## FePd5Au2 in I4/mmm
r²SCAN results
average imaginary part of the interband relative permittivity (800–2500 nm): 49

## Nb4SnB3 in P63/mmc
r²SCAN results
average imaginary part of the interband relative permittivity (800–2500 nm): 31

## GdPtP in P-6m2
r²SCAN results
average imaginary part of the interband relative permittivity (800–2500 nm): 14

## Mg2Pd2Au in C2/m
r²SCAN results
average imaginary part of the interband relative permittivity (800–2500 nm): 26

## TaNb2In in P4/mmm
r²SCAN results
average imaginary part of the interband relative permittivity (800–2500 nm): 36

## Sc3CuGe3 in C2/m
r²SCAN results
average imaginary part of the interband relative permittivity (800–2500 nm): 32

## Sc5HfZn4 in P4/mmm
r²SCAN results
average imaginary part of the interband relative permittivity (800–2500 nm): 22

## FeNi3Pt4 in I4/mmm
r²SCAN results
average imaginary part of the interband relative permittivity (800–2500 nm): 48

## La2RuRh3 in P63/mmc
r²SCAN results
average imaginary part of the interband relative permittivity (800–2500 nm): 53

## Ca3Al4Si2 in C2/m
r²SCAN results
average imaginary part of the interband relative permittivity (800–2500 nm): 12

## CaMg5Au6 in P2/m
r²SCAN results
average imaginary part of the interband relative permittivity (800–2500 nm): 44

## Y4MgRu2Cu in R-3m
r²SCAN results
average imaginary part of the interband relative permittivity (800–2500 nm): 28